- α-quartz SiO2 (P3221), Al on Si's site next to interstitial F, charge +1, spin 1/2, about C1 symmetry, nucleus: F with 1 O at 1.41 Å, part of the defect, 2.98 Å from the atom with the most spin: HSE06 hybrid DFT (remark: a lower, rearranged state exists; HSE06, which gave the structure, may spread the hole too far; in a test radical the isotropic part was over 25% off the all-electron value) principal value of A(¹⁹F) with the smallest magnitude -2.54 MHz, principal fluorine-19 hyperfine coupling of intermediate magnitude -4.30 MHz, largest-magnitude principal value of the ¹⁹F hyperfine tensor -6.02 MHz, core spin-polarization component of the ¹⁹F isotropic HFCC 0.38 MHz
- free pair of neutral nickel and copper atoms, lowest state found, impact parameter b = 0, vs. E_cm: scalar-relativistic Hartree-Fock (remark: not checked against measurements) distance of closest approach at 3000 eV 0.3802 Å
- Al(111) with a terrace H coverage of 3.6 nm⁻², etch step *AlH + *H → AlH2(g) (the Al is an adatom, and takes H from the terrace), 1.10 nm² surface cell: RPBE//r²SCAN+rVV10 (remark: not checked against measurements; the open-shell product is less sure) ΔE_r for forming the separated products 1.23 eV, energy change on desorption of the gaseous product 1.96 eV
- bond scission in Al(C₂H₅)₃* giving Al(C₂H₅)₂* and C₂H₅* on the Al-terminated (100) facet of RuAl bearing 14.9 Al adatoms per nm², surface cell area 1.07 nm²: harmonic transition-state theory on RPBE//rev-vdW-DF2 (remark: an adsorbed state may be short-lived; the layer is metastable; no saddle, as the path falls straight to the products; may be too fast, as any rise to the separated fragments isn't counted) log10(k_f/s⁻¹) at 200 °C 12.5, log10(k_f/s⁻¹) at 300 °C 12.5, log10(k_f/s⁻¹) at 400 °C 12.4
- low-density a-InGaZnO₄ (ρ = 5.53 g/cm³), O vacancy holding one H (charge 0; as H on metal; the missing O was bonded to 4 In; nearest metals In at 2.1 Å, In at 2.2 Å, In at 2.6 Å, In at 2.7 Å and Ga at 3.6 Å): r2SCAN meta-GGA (remark: not checked against measurements; a learned potential made the glass; this form is never the stable one in HSE06) overall ESR hyperfine broadening from In, Ga and H nuclei (standard deviation σ) 287.7 mT, rms EPR linewidth ΔB_rms (whole pattern, In, Ga and H hyperfine structure, top-contributing nucleus left out) 65.8 mT, spin delocalization (participation ratio, fraction of the ~170-atom cell) 0.044
- [Zn(C₅H₅N)(H₂O)₅]²⁺ in aqueous solution, octahedral, singlet, ligand bound by 1 ring N; ligand, in any protonation state: pyridine: ωB97M-V/SMD//B3LYP-D4 with no outer waters intrinsic atomic orbital partial charge on zinc 1.56 e, intrinsic atomic orbital charge on the pyridine ligand 0.10 e, IAO group charge averaged over the water ligands 0.07 e, IAO charge on the most positive H 0.434 e
- reaction N2H4* → 2 NH2* on Ru(0001) precovered with 1.9 (EtCp) per nm², surface cell area 1.59 nm²: harmonic transition-state theory on r²SCAN+rVV10//rev-vdW-DF2 (remark: the same calculation in rev-vdW-DF2 missed its lab check on clean surfaces' barriers) log10(k_f/s⁻¹) at 200 °C 10.2, log10(k_f/s⁻¹) at 300 °C 10.7, log10(k_f/s⁻¹) at 400 °C 11.1, log10 of the reverse rate coefficient in s⁻¹ per surface site at 300 °C, for unit coverages of the reacting species -6.9
- a-Ga-Zn-O (cation ratio Ga:Zn = 1:5), O atom (bonded to 4 Zn; 3.58 Å from the defect) at interstitial H (charge -1; as a hydroxyl; nearest metals Ga at 2.4 Å, Zn at 2.5 Å, Zn at 2.5 Å, Zn at 2.6 Å and Zn at 3.0 Å): r2SCAN meta-GGA (remark: such values missed their lab check; a learned potential made the glass; it may ionize in a larger cell; metals trap two of the electrons, and in HSE06 such forms are almost never as stable as charge +1; includes a lasting rearrangement of the glass) ¹⁷O QCC (C_Q) 1.75 MHz, electric field gradient asymmetry parameter 0.61
- dissociative electron attachment to gas-phase TaCl₃(OH) yielding TaCl₂(OH)⁻ + Cl: CCSD(T)//ωB97X-D3(BJ) (remark: not checked against measurements) thermochemical threshold at 0 K 3.16 eV
- otherwise clean AlN(10-10), reaction Cl* + H* → HCl(g) (recombinative desorption) at two bonded surface atoms (Al-Cl and N-H), 1.23 nm² cell: RPBE//r²SCAN+rVV10 (remark: not checked against measurements) ΔE to the non-interacting products (reaction energy) 2.89 eV
- perovskite polymorph of SrZrO₃, space group Pnma, zero stress, pseudocubic axes with a ≤ b ≤ c: r²SCAN+rVV10 (remark: this method missed its lab check) soft-mode frequency along the a axis 118 cm⁻¹, frequency of the soft mode polarized along b 146 cm⁻¹, polar soft-mode frequency ω_SM along c 146 cm⁻¹, soft-mode dielectric strength normalised to the sum over all polar phonons (E ∥ a) 0.28, relative weight of the soft mode in the phonon part of the permittivity (E ∥ b) 0.16, soft-mode fraction of the ionic dielectric tensor component ε_ion,cc 0.16
- CuAl (C2/m, no. 12), randomly located aluminum vacancy defects (V_Al), c = 3.0/100 per lattice site, or 6% relative to Al sites only: LDA on PBEsol geometries electronic density of states at the Fermi energy, N(E_F) 0.21 states/(eV atom)
- a-Si₃N₄ surface bearing 4.3 NH₂ groups and 4.3 NH groups per nm², benzenethiol adsorbed, cell footprint 1.16 nm², gas pressure set to 10 Pa: transition-state theory on r²SCAN+rVV10 (remark: not checked against measurements; one patch of a glass that a learned potential made; the slab has a lower form) log₁₀ of the equilibrium fractional surface coverage of the undissociated molecule at 250 °C, reactions excluded -6.0
- Bi(C₂H₅O₇P₂)(OH)(H₂O)₄⁻ (aq), distorted pentagonal bipyramidal, singlet, ligand bound by 2 phosphoryl O, protonated at alcohol O and phosphoryl O; ligand, in any protonation state: 1-hydroxyethane-1,1-diphosphonate: ωB97M-V/SMD//B3LYP-D4 with no outer waters lowest Wiberg bond order from Bi to the ligand's phosphoryl O 0.36, highest Wiberg bond order from Bi to the ligand's phosphoryl O 0.43, Bi–OH Wiberg bond index 0.67, WBI_min(Bi–OH2) 0.10, maximum Bi–OH₂ Wiberg bond index 0.17
- electron-induced heterolytic cleavage V(SiH₃)Cl₃ → V(SiH₃)Cl₂⁺ + Cl⁻ with isomerization of the cation in the gas phase: B2GP-PLYP-D3(BJ)//ωB97X-D3(BJ) (remark: not checked against measurements; spin-contaminated) thermochemical threshold at 0 K 7.10 eV
- 4H-Ag (P63/mmc), r2SCAN structure: LAK specific Sharvin conductance, (0001) plane 0.855 ×10¹⁵ S/m², specific Sharvin conductance, (101̄0) plane 0.860 ×10¹⁵ S/m², specific Sharvin conductance, (112̄0) plane 0.912 ×10¹⁵ S/m², specific Sharvin conductance, (101̄1) plane 0.862 ×10¹⁵ S/m²